Calculated properties

bare amorphous InGaZnO4, N atom (bonded to 2 C and Si, and to Zn of the surface; one of 2 alike) of intact adsorbed SiMe2(NMe2)2, coverage 0.86 per nm² by HSE06 ΔSCF on r²SCAN+rVV10 geometries (remark: not checked against measurements; one small patch, and a learned potential made the glass) => core-level N 1s binding-energy shift (relative to N bonded to 2 C and Si in gaseous SiMe2(NMe2)2) 2.24 eV
AlN(0001) with 75% NH₂ and 25% NH₃ on the top-layer Al sites, surface N atom (bonded to 4 Al; 2.5 Å below the surface's top heavy atom; one of 12 alike) by PBEsol ΔSCF on r²SCAN+rVV10 geometries (remark: its lab check passed, but had no case like this; the slab has an unscreened polarization field; the slab's own field lowers the top's lines by roughly 0.55 eV against the substrate's) => core-level N 1s binding-energy shift (relative to the substrate's own line) -0.20 eV
beta-Si₃N₄, Ag_Si defect, charge -3, atom: N with 2 Si at 1.62 Å and 1 Ag at 2.24 Å, 2.2 Å from the defect by PBEsol ΔSCF on r²SCAN geometries (remark: such values missed their lab check) => core-level N 1s binding-energy shift (relative to the same site in the perfect crystal) -3.41 eV, core-level N 1s binding-energy shift (relative to the mean over N's sites in the perfect crystal) -3.69 eV
bare Ir(111), N atom (in C6H18HfN3; bonded to 2 C and Hf) of the adsorbed product of the step Hf(NMe2)4 → Hf(NMe2)3* + NMe2*, coverage 0.98 per nm² by PBEsol ΔSCF on r²SCAN+rVV10 geometries (remark: not checked against measurements; the product may have lower forms; the hole is probably overscreened in this small cell) => core-level N 1s binding-energy shift (relative to N bonded to 2 C and Hf in gaseous Hf(NMe2)4, after adding the adsorbate-free surface's work function) 0.64 eV
SiO₂/Si₃N₄ (model 2), N atom (bonded to 3 Si at 1.71 to 1.78 Å; 1.8 Å from the defect's centre; 0.6 Å into the amorphous Si3N4 from the interface) at a Si dangling bond (backed by three N) (charge 0; spin moment 1 μB; 2.3 Å into the amorphous Si3N4 from the interface) in a stack by PBEsol ΔSCF on HSE06 geometries (remark: atoms' shifts narrowly missed their lab check; one small model of the interface; the mean of any spin-split line) => core-level N 1s binding-energy shift (relative to the same atom without the defect) -0.08 eV
α-cristobalite SiO2(101) with 4.9 single silanols per nm², N atom (in C8H26N4Zr; bonded to H, 2 C and Zr) of reacted Zr(NMe2)4 (turned into C8H26N4Zr (with H2 from the slab, on O)), coverage 0.61 per nm² by HSE06 ΔSCF on r²SCAN+rVV10 geometries (remark: not checked against measurements; other products may be lower) => core-level N 1s binding-energy shift (relative to N bonded to 2 C and Zr in gaseous Zr(NMe2)4) 2.92 eV
hydroxylated monoclinic HfO2(-111), with 2.3 terminal OH and 2.3 bridging OH per nm², N atom (in C9H24HfN3O3; bonded to 2 C and Hf) of the adsorbed product of the step O-Hf(NEtMe)3* + O3 → O-Hf(NEtMe)2(NMeCHMe-OOOH)* (earlier: Hf(NEtMe)4 binds at O-H and loses NEtMe as HNEtMe), coverage 0.76 per nm² by PBEsol ΔSCF on r²SCAN+rVV10 geometries (remark: not checked against measurements; the product may have lower forms) => core-level N 1s binding-energy shift (relative to N bonded to 2 C and Hf in gaseous Hf(NEtMe)4) -0.10 eV
clean RuAl(110) slab, N atom (bonded to 2 Ru and Al of the surface) of reacted NO (split into N (on Al and Ru) and O (on Al and Ru)), coverage 1.00 per nm² by r²SCAN ΔSCF on r²SCAN+rVV10 geometries (remark: not checked against measurements; other products may be lower) => core-level N 1s binding-energy shift (relative to N bonded to 3 H in gaseous NH3, after adding the adsorbate-free surface's work function) -3.90 eV, initial-state part of the N 1s shift (relative to N bonded to 3 H in gaseous NH3, after adding the adsorbate-free surface's work function) 2.10 eV, final-state (screening) part of the N 1s shift (relative to N bonded to 3 H in gaseous NH3, after adding the adsorbate-free surface's work function) -6.00 eV